Simulation summary

(01$\bar{1}$2)-oriented FeAlF$_{6}$ surface (R$\bar{3}$), outermost layer F, subsurface 2 F, from the bulk band edges
functional: r2SCAN+U
ionization potential: 11.69 eV

YMoC$_{2}$ (Pnma), V$_{\mathrm{Mo}}^{0}$ center, Mo-rich conditions
functional: DFT (r2SCAN)
formation energy: 2.61 eV

(110)-oriented Ca$_{2}$Ru$_{3}$O$_{8}$ surface (C2/m), outermost layer O, subsurface O and Ca, from the bulk band edges
functional: DFT (r2SCAN)
ionization potential: 4.51 eV

chalcopyrite cadmium silicon arsenide, As$_{\mathrm{Si}}$ center, at the allowed chemical potentials that minimize its formation energy
functional: r2SCAN with HSE06 band edges
formation energy with Fermi level in mid gap: 0.84 eV

(001)-oriented Rb$_{4}$Zr$_{6}$CCl$_{18}$ surface (C2/m), outermost layer Rb$_{2}$Cl$_{6}$, subsurface 3 Zr
functional: r2SCAN+rVV10
surface energy: 0.15 J/m2

LiAlTe2 (I-42d), F on Te's site
functional: r2SCAN+rVV10 with HSE06 band edges
unpaired electrons (charge +1): 0.00
unpaired electrons (charge 0): 1
unpaired electrons (charge -1): 0.00

(001)-oriented Mg$_{2}$CdZn$_{2}$Te$_{5}$ surface (I$\bar{4}$m2), outermost layer half a plane of Cd, subsurface Te
functional: r2SCAN+rVV10
outer atoms move out from slab middle (Cd): -1.41 Å

Nb$_{3}$GaC (Cmcm), dilute solid solution of selenium
functional: DFT (r2SCAN)
remark: it replaces Ga
heat of solution at saturation: 0.50 eV
change of volume: -1.0 Å³ per solute atom